Simulation summary

We ran PBEsol on HSE06 geometries on the point defect Au_i in m-hafnium dioxide (charge +2, spin 1/2, about Ci symmetry, nucleus: Hf with 7 O at 2.04 to 2.22 Å, 2.99 Å from the atom with the most spin, mean of 2 alike) (remark: hardly checked against measurements for such a metal; this charge is never the stable one; the isotropic part lacks core polarization) and found that its isotropic hyperfine coupling constant of ¹⁷⁷Hf is -5.06 MHz and its b(¹⁷⁷Hf) in A∥ = a + 2b is -0.20 MHz.